According to rVV10, B2 N3 Sb1 (P6_3/m) has an atomic volume of 12.0 Å^3/atom. At the TASK level, O3 Pb1 Ti1 (R3m) (using the PbHfO3 cell parameters) shows a median optical transition energy E_med of 7.133 eV. At the HSE level, F5 H1 Hf1 K2 (Amm2) (under 4 GPa) shows an optical absorption threshold at 10 per micron of 7.004 eV, a reflectivity R(λ = 589 nm) of 4.809 %, a n(589 nm) of 1.562, a k at 589 nm of 0.000, a n(193 nm) of 1.789 and a k at 193 nm of 0.000. At the mBEEF level, As3 Be4 Cs1 (P4/mmm) shows an atomic volume of 19.0 Å^3/atom. According to MACE-MPA-0 (machine-learned potential), C2 Mo1 Nb1 (P-6m2) has an E_form of -0.17 eV atom⁻¹. In experiments on unstrained AgGaS2 (I-42d), the band gap is 2.7 eV (300 K, thermal gap). At the HSE level, tetragonal AgGaS2 ((100) biaxial strain, ε = -1.6%) shows a calculated bandgap of 2.32 eV. At the SCAN level, Al1 Bi2 Fe1 O6 (P4/mmm) shows a density of states N(E) averaged over approximately EF ± 0.2 eV of 0.340 states/eV per atom, a spin polarisation in the vicinity of the Fermi level of -99.78 % and a largest local magnetic moment (spin contribution) of 0.869 μB. According to r²SCAN, Na2BePbP2 (P3m1) has an atomic volume of 21.8 Å^3/atom. According to r²SCAN, Ni2 Rh5 Ti1 (I4/mmm) (using the MnRh5Ni2 cell parameters) has a density of states N(E) averaged over approximately EF ± 0.2 eV of 1.229 states/eV per atom. According to r²SCAN, Cd1 K4 Sn2 Zn1 (C2/m) (C2/m ordered phase, 100% dissimilar pairs) has an atomic volume of 36.6 Å^3/atom. At the DFT-LDA level, Fe3 Rh1 Si4 (R3) shows a net magnetic moment μ of 0.14 μB per atom. According to MN15-L, Cd2 Se3 Te1 Zn2 (C2) has a conduction-band effective mass of 0.12 m₀.